Computed values

Calculations on a Sc–H defect pair ($\mathrm{Sc_{Hf}}$–$\mathrm{H_{i}}$) in baddeleyite-type hafnium(IV) oxide (charge -1, spin 1/2, about C1 symmetry, nucleus: O with 1 H at 0.99 Å, 1 Sc at 2.12 Å and 2 Hf at 2.19 to 2.21 Å, 2.19 Å from the atom with the most spin) with HSE06 (remark: this charge is never the stable one) yield a p-projected spin magnetization within the atom's PAW sphere of 0.039 electrons.
With HSE06, we obtain for a Zr–O defect pair ($\mathrm{Zr_{Ga}}$–$\mathrm{O_{i}}$) in β-gallium sesquioxide (C2/m) (charge 0, spin 1/2, on the Ga site with 6 O at a mean 2.00 Å, about C1 symmetry, nucleus: O with 1 Ga at 2.00 Å, 2 O at 2.05 to 2.19 Å and 1 Zr at 2.08 Å, part of the defect and with the most spin) (remark: this charge is never the stable one) a p-projected spin magnetization within the atom's PAW sphere of 0.564 electrons.
Calculations on a Sc–vacancy defect pair ($\mathrm{Sc_{Al}}$–$\mathrm{Vac_{Al}}$) in wurtzite aluminium nitride (charge 0, spin 3/2, about Cs symmetry, nucleus: N with 3 Al at 1.87 to 1.89 Å, with the most spin, mean of 2 alike) with HSE06 yield a p-projected spin magnetization within the atom's PAW sphere of 0.483 electrons.
Calculations on Mn on Ti's site in anatase TiO2 (I41/amd) (charge +1, spin 2, about Cs symmetry, nucleus: O with 1 Mn at 1.94 Å and 2 Ti at 2.10 to 2.32 Å, 1.94 Å from the atom with the most spin) with HSE06 (remark: a lower, rearranged state exists; a state with opposed spins is lower; the ground state is unsure) yield a p-projected spin magnetization within the atom's PAW sphere of 0.692 electrons.
With HSE06, we obtain for a Rh dopant on a Hf site ($\mathrm{Rh_{Hf}}$) in hafnium zirconate (Pc) (polar orthorhombic phase, Hf and Zr in alternate (001) planes, charge -2, spin 1/2, about C1 symmetry, nucleus: O with 2 Zr at 2.14 to 2.22 Å, 1 Rh at 2.15 Å and 1 Hf at 2.22 Å, 2.15 Å from the atom with the most spin) a p-projected spin magnetization within the atom's PAW sphere of 0.002 electrons.
Calculations on Tc on Zr's site in monoclinic ZrO2 (P21/c) (charge -3, spin 1, about C1 symmetry, nucleus: O with 1 Tc at 2.07 Å and 3 Zr at 2.09 to 2.25 Å, 2.07 Å from the atom with the most spin) with HSE06 (remark: this charge is never the stable one; the ground state is unsure) yield a p-projected spin magnetization within the atom's PAW sphere of 0.031 electrons.
With HSE06, we obtain for a Hf–Na defect pair ($\mathrm{Hf_{Si}}$–$\mathrm{Na_{i}}$) in alpha-quartz silicon(IV) oxide (P3$_{2}$21) (charge 0, spin 1/2, about C1 symmetry, nucleus: O with 1 Si at 1.59 Å, 1 Hf at 2.03 Å and 1 Na at 2.25 Å, 2.03 Å from the atom with the most spin) (remark: this charge is never the stable one) a p-projected spin magnetization within the atom's PAW sphere of 0.011 electrons.
With HSE06, we obtain for a Si dopant on a B site ($\mathrm{Si_{B}}$) in hexagonal boron nitride (at the measured lattice, charge 0, spin 1/2, about C3v symmetry, nucleus: N with 2 B at 1.43 Å and 1 Si at 1.69 Å, 1.69 Å from the atom with the most spin, mean of 3 alike) a p-projected spin magnetization within the atom's PAW sphere of 0.040 electrons.
Calculations on a F–N defect pair ($\mathrm{F_{O}}$–$\mathrm{N_{O}}$) in theta-aluminum(III) oxide (charge -1, spin 1/2, on the O site with 3 Al at a mean 1.83 Å and the O site with 4 Al at a mean 1.93 Å, about C1 symmetry, nucleus: N with 4 Al at 1.81 to 1.91 Å, part of the defect, 4.23 Å from the atom with the most spin) with HSE06 (remark: this charge is never the stable one) yield a p-projected spin magnetization within the atom's PAW sphere of 0.001 electrons.